Q: What does PBE0-D3(BJ)/SMD//B3LYP-D4 with 12 explicit outer waters give for the displacement of 3 H2O from [Ge(H2O)4]²⁺(aq) by C2O4²⁻(aq) to form [Ge(C2O4)(H2O)](aq) (ligand, in any protonation state: oxalate) (remark: the same calculation in ωB97M-V/SMD missed its lab check; the method's mean absolute error on like measurements is 3.3 log units)?
A: The log10 of the complex formation constant at 25 °C is 12.2.

Task: estimate the PBE0-D3(BJ)/SMD//B3LYP-D4 with 12 explicit outer waters result for the aqueous equilibrium [VO(H2O)5]²⁺ + C4H4O6²⁻ ⇌ [VO(C4H4O6)(H2O)3] + 2 H2O (ligand, in any protonation state: L-tartrate) (remark: the same calculation in ωB97M-V/SMD missed its lab check; the method's mean absolute error on like measurements is 3.3 log units; a structure keeps a stray imaginary mode).
Answer: log10 of the complex formation constant at 25 °C 10.6

Task: estimate the ωB97M-V/SMD//B3LYP-D4 with no outer waters result for the reaction [Au(CH3N5)(OH)(H2O)2]²⁺ + CH2N5⁻ ⇌ [Au(CH3N5)2(OH)2]⁺ + H2O in aqueous solution (ligand, in any protonation state: 5-aminotetrazolate) (remark: this method missed its lab check; the method's mean absolute error on like measurements is 9.3 log units).
Answer: log10 of the complex formation constant at 25 °C 24.7 and standard-state reaction Gibbs free energy (25 °C) -141.0 kJ/mol

Q: What does LC-ωPBE-D3(BJ)/SMD//B3LYP-D4 with no outer waters give for the aqueous equilibrium [Rh(H2O)6]³⁺ + NH3 ⇌ [Rh(NH3)(H2O)5]³⁺ + H2O (remark: the same calculation in ωB97M-V/SMD missed its lab check; the method's mean absolute error on like measurements is 10.4 log units)?
A: The log10 of the complex formation constant at 25 °C is 15.4.

Q: What does ωB97M-V/C-PCM//B3LYP-D4 with no outer waters give for the ligand exchange reaction [Pt(NH2OH)(H2O)3]²⁺ + NH2OH → [Pt(NH2OH)2(H2O)2]²⁺ + H2O in water (ligand, in any protonation state: hydroxylamine) (remark: the same calculation in ωB97M-V/SMD missed its lab check)?
A: The log10 of the complex formation constant at 25 °C is 13.0.